Calculated properties

| Compound | Space group | System | Functional | Formation enthalpy [eV/atom] |
|---|---|---|---|---|
| CaHfS3 | Pnma | - | r2SCAN+rVV10 | -2.06 |
| Sr₃Ir | Cmcm | - | optB86b-vdW | -0.19 |
| Rb2Cd2O3 | P21/c | - | DFT-r2SCAN | -1.26 |
| Tb2MgPd2 | P4/mbm | - | DFT-r2SCAN | -0.80 |
| PrHgTl | P6̄2m | - | DFT-r2SCAN | -0.46 |
| PbCu₁₆Hg₇Ge₈S₃₂ | Cm | - | r2SCANh | -0.42 |
| SrAu₂O₄ | I4₁/a | - | r2SCAN+rVV10 | -1.29 |
| Co3Al2Si | P4/mmm | - | DFT-r2SCAN | -0.52 |
| CsLaMgTe₃ | Cmcm | - | r2SCAN+rVV10 | -1.52 |
| Y₆Bi₅Te | C2/m | - | r2SCAN+rVV10 | -1.23 |
| Ta₄Os | R3̄m | - | DFT-r2SCAN | -0.28 |
| Y₃MgRu₂ | P4/mmm | - | DFT-r2SCAN | -0.30 |
| Sc2Ti3Ge4 | Pnma | - | DFT-r2SCAN | -0.86 |
| BiNiO4 | I41md | - | r2SCAN+U | -0.92 |
| Ti₁₆ReC₈As₇ | P6̄m2 | - | DFT-r2SCAN | -0.89 |
| Sr₃MnN₃ | P6₃/m | - | DFT-r2SCAN | -0.88 |
| rock-salt MnN | Fm-3m | - | DFT-r2SCAN | -0.59 |
| ordered Rb₀.₇₅Li₀.₂₅O₂ | I4/mmm | - | DFT-HSE06 | -0.74 |
| LaNi2Cu2Al | Cmmm | - | DFT-r2SCAN | -0.34 |
| CrTiO₄ | Cmmm | - | r2SCAN+U | -2.64 |
| AgRhTe₄ | P2₁/c | - | r2SCAN+rVV10 | -0.27 |
| Ni₅S₈ | F4̄3m | - | DFT-r2SCAN | -0.40 |
| GdThBi₂ | R3̄m | - | DFT-r2SCAN | -0.93 |
| Hf₈Nb₂₄BC₃₂ | R3m | spin-restricted | DFT-r2SCAN | -0.69 |